Calculated properties

1. a free-standing (100) film of 8 cation layers cut from rock salt (Fm-3m) MgO, 2×2 cell, with 5 H2O taken up on each face per 35 Å² cell: PBEsol on r2SCAN+rVV10 geometries (remark: not checked against measurements) energy relative to the bulk rock salt (Fm-3m) phase and free H2O at 0 K -148.0 meV per cation